Computed values

crystal	symmetry	system	functional	remark	substitution energy [eV]
tetragonal GaP (gallium phosphide)	I-4m2	Sn-on-Ga substitution (Sn_Ga), (001)-oriented, in-plane biaxial strain of +2.4%, 1 of 16 sites doped	DFT-LDA	doubtful: it includes the strain energy of another functional's geometry	1.73
WMoCuAl5	P4/mmm	Pt substituting for Cu, 1 in 4	SevenNet-0 (machine-learned potential)	-	-1.34